Computed values

crystal & space group & functional & result \\
\hline
LaGa$_{4}$ & Imma & DFT-r2SCAN & K$_{0}$ 68 GPa \\
WO(PO$_{4}$) & Fddd & r2SCAN+U shifted to the HSE06 gap & refractive index for 589 nm light polarised parallel to the a-axis 2.04; refractive index for 589 nm light polarised parallel to the b-axis 2.14; refractive index for 589 nm light polarised parallel to the c-axis 2.07 \\
CaAg$_{2}$AlS$_{4}$ & I$\bar{4}$2m & DFT-r2SCAN & ω$_{p}$ 2.47 eV; r.m.s. Fermi speed 3.37 ×10⁵ m/s; product of electrical resistivity ρ and carrier mean free path λ 31.8 ×10⁻¹⁶ Ω m²; ω$_{p}$,min 1.33 eV; largest principal plasma frequency 2.88 eV; ρλ product along the best axis 24.6 ×10⁻¹⁶ Ω m² \\
GeAsTe$_{3}$ & P2$_{1}$/m & r2SCAN+rVV10 & Ge 4s partial density of states at the Fermi level per eV per Ge atom 0.23; Ge 4p partial density of states at the Fermi level per eV per Ge atom 0.072; As 4s partial density of states at the Fermi level per eV per As atom 0.069; As 4p partial density of states at the Fermi level per eV per As atom 0.10; Te 5s partial density of states at the Fermi level per eV per Te atom 0.007; Te 5p partial density of states at the Fermi level per eV per Te atom 0.40 \\
Rh$_{7}$Ga & Fm$\bar{3}$m & DFT-r2SCAN & Rh 4d electron count per atom (filled states) 8.2; band center ε_4d − E$_{F}$ of occupied Rh states -2.92 eV; Ga 4s electron count per atom (filled states) 1.1; band center ε_4s − E$_{F}$ of occupied Ga states -7.81 eV; Ga 4p electron count per atom (filled states) 2.2; band center ε_4p − E$_{F}$ of occupied Ga states -4.06 eV \\
Sc2Hf3Co2 & C2/m & DFT-r2SCAN & average volume per atom 19.3 A^3/atom \\
CrPaCl6 & C2/m & r2SCAN+U+rVV10 shifted to the HSE06 gap & direct optical absorption onset E$_{onset}$ at 1 μm⁻¹ 4.32 eV; theoretical excess of the optical onset over the energy gap 1.54 eV; direct optical absorption onset E$_{onset}$ at 10 μm⁻¹ 4.38 eV; direct optical absorption coefficient α at λ = 589 nm 0.00 per μm; ideal solar cell efficiency for a 0.5 μm thick absorber with direct absorption only 1.6 % \\
KSnF$_{3}$ & P$\bar{1}$ & DFT-r2SCAN & convex hull distance ΔE$_{hull}$ 0.0 meV per atom; energy of cohesion 4.06 eV/atom; theoretical density 3.83 g/cm³; SOC-corrected formation energy -2.705 eV/atom \\
Rb$_{2}$AgAlSb$_{2}$ & Ibam & r2SCAN+rVV10 & average atomic basin volume of rubidium from Bader analysis 30.3 Å³; average atomic basin volume of silver from Bader analysis 23.5 Å³; average atomic basin volume of aluminum from Bader analysis 10.6 Å³; average atomic basin volume of antimony from Bader analysis 46.6 Å³ \\
CuMnPtO6 & C2/c & r2SCAN+U & absolute local spin moment on Cu including SOC 0.80 Bohr magnetons; absolute local spin moment on Mn including SOC 2.60 Bohr magnetons; absolute local spin moment on Pt including SOC 0.33 Bohr magnetons; total spin magnetic moment with spin-orbit coupling 0.18 μB per formula unit \\
Sc$_{2}$Mn$_{3}$Co & C2/m & DFT-r2SCAN & m(Sc) -0.29 Bohr magnetons; m(Co) 0.56 Bohr magnetons \\
RhPdAl & I4mm & DFT-r2SCAN & Rh 4d electron count per atom (filled states) 8.5; band center ε_4d − E$_{F}$ of occupied Rh states -2.32 eV; Pd 4d electron count per atom (filled states) 9.3; band center ε_4d − E$_{F}$ of occupied Pd states -3.31 eV; Al 3p electron count per atom (filled states) 2.0; band center ε_3p − E$_{F}$ of occupied Al states -4.27 eV \\
Ge$_{13}$Si$_{18}$P & Pm & DFT-r2SCAN & Ge 4s electron count per atom (filled states) 1.3; band center ε_4s − E$_{F}$ of occupied Ge states -10.14 eV; Ge 4p electron count per atom (filled states) 2.8; band center ε_4p − E$_{F}$ of occupied Ge states -4.52 eV; Si 3p electron count per atom (filled states) 2.7; band center ε_3p − E$_{F}$ of occupied Si states -4.78 eV \\
TlCr$_{3}$S$_{5}$ & C2/m & DFT-r2SCAN & C$_{44}$ 45.0 GPa; C$_{55}$ 33.2 GPa; C$_{66}$ 27.9 GPa; C$_{15}$ -4.0 GPa; C$_{25}$ 4.1 GPa; C$_{35}$ -1.7 GPa \\
TlSb(CO$_{3}$)$_{2}$ & C2/c & r2SCAN+rVV10 & theoretical electronic band gap 3.57 eV \\
Sc$_{4}$MgZr & C2/m & DFT-r2SCAN & average atomic basin volume of scandium from Bader analysis 19.2 Å³; average atomic basin volume of magnesium from Bader analysis 18.6 Å³; average atomic basin volume of zirconium from Bader analysis 50.0 Å³ \\